Calculated properties

[r2SCAN+rVV10//rev-vdW-DF2] cyclo-C(CHCH3)CHCHCHCH adsorption structure on CoSi2(110) with Co/Si surface termination (remark: the same calculation in rev-vdW-DF2 missed its lab check on binding energies): harmonic Gibbs free energy of adsorption at 10 Pa and 200 °C = -1.03 eV, harmonic Gibbs free energy of adsorption at 10 Pa and 300 °C = -0.71 eV, harmonic Gibbs free energy of adsorption at 10 Pa and 400 °C = -0.38 eV
[PBEsol on HSE06 geometries] 3C-SiC (F-43m, No. 216), Ir_Si defect, 3C polytype, charge 0, spin 1/2, about Cs symmetry, nucleus: Si with 4 C at 1.88 to 1.91 Å, 3.1 Å from the atom with the most spin (remark: probably depends on the cell's size; the isotropic part lacks core polarization): Si-29 contact hyperfine constant = -2.68 MHz, axial spin-dipolar term b of the ²⁹Si A-tensor (A∥ = a_iso + 2b) = -0.52 MHz
[LAK on r2SCAN geometries] InGaZnO4 in the amorphous phase, Zn atom (bonded to 5 O; 3.21 Å from the defect) at an O vacancy holding one H (charge -1; as H on metal; the missing O was bonded to 1 In, 2 Ga and 1 Zn; nearest metals Ga at 1.5 Å, Zn at 1.7 Å, In at 2.4 Å, Ga at 2.5 Å and Ga at 2.9 Å) (remark: such values missed their lab check; a learned potential made the glass; it may ionize in a larger cell; metals trap two of the electrons, and in HSE06 such forms are almost never as stable as charge +1): ⁶⁷Zn quadrupole coupling C_Q (eQV_zz/h) = 16.9 MHz
[PBEsol with a finer k-mesh on r2SCAN+rVV10 geometries] capacitor at V = 0 (film: wurtzite AlN (0001), both electrodes: TiN (111) with Ti termination), 8 cation planes thick, rock-salt TiN strained to fit the film, abrupt single-domain model, with 1 N added for each outermost cation at its top interface (remark: not checked against measurements; an electrode reconstructed): net energy change on reversing the polarization from down to up = -4.38 J m-2